DFT results

yttrium tungsten boride (YWB4) [Pbam, No. 55]
functional: r²SCAN
net magnetic moment μ: 0.00 μ_B/atom

lead nickel tin oxide (PbNi2SnO6) [R3, No. 146]
functional: r²SCAN+U
rigidity modulus: 78 GPa
modulus of elasticity in tension: 204 GPa

orthorhombic perovskite ZrCaO3
functional: r²SCAN
enthalpy of formation: -3.60 eV per atom
measured: formation enthalpy = -1766.9 kJ/mol (perovskite, 298.15 K)

yttrium zirconium tungsten carbide (Y4Zr5W2C8) [P2/m, No. 10]
functional: r²SCAN
rigidity modulus: 99 GPa
modulus of elasticity in tension: 241 GPa

Y2SbO2 [I4/mmm]
functional: r²SCAN
computed band gap: 0.00 eV

Mg-Ti-Ru compound MgTi6Ru7 [R-3, No. 148], (11-20) surface
functional: r²SCAN
surface energy per unit area: 2.70 J/m2

Cs2Cd3S4 [Ibam]
functional: r²SCAN+rVV10
net magnetic moment μ: 0.00 μ_B/atom

Ni3Co5Fe2Na2P6 [P-4m2, No. 115]
functional: r²SCAN
enthalpy of formation: -0.45 eV per atom

yttrium aluminum chromium fluoride (Y2AlCr2F15) [R-3c, No. 167]
functional: r²SCAN
B_0: 17 GPa

Mn2Pt6B [Fm-3m]
functional: r²SCAN
remark: the magnetic order is undecided
net magnetic moment μ: 1.08 μ_B/atom

tin niobium oxide (Sn2Nb5O12) [P-1, No. 2]
functional: r²SCAN
B_0: 44 GPa

Y8SiTe7Br2 [P-1]
functional: r²SCAN+rVV10
rigidity modulus: 30 GPa
modulus of elasticity in tension: 74 GPa